Computed values

* Co2NiRu5Ge2Si6 [P1]: HSE06 (remark: doubtful: it includes the strain energy of another functional's geometry) energy of mixing from CoNi3GeSi3 and CoRu3GeSi3 in the R3 structure 28.09 meV/atom